{"compound": "SrNiO2", "space_group": "No. 63", "method": "r2SCAN+U", "lowest directional κL at room temperature (r2SCAN) [W m-1 K-1]": 3.60, "lattice thermal conductivity anisotropy κ_max/κ_min at room temperature (r2SCAN)": 2.2, "average frequency-normalised phonon linewidth at room temperature (Boltzmann transport, r2SCAN) [%]": 3.0, "κL along the highest-κ direction at room temperature (r2SCAN, BTE) [W m-1 K-1]": 7.75, "phonon MFP at 50% of cumulative κL at room temperature from the Boltzmann transport equation with r2SCAN [nm]": 26.8, "average lattice thermal conductivity κL at room temperature without isotope scattering (Boltzmann transport equation, r2SCAN) [W m-1 K-1]": 5.69}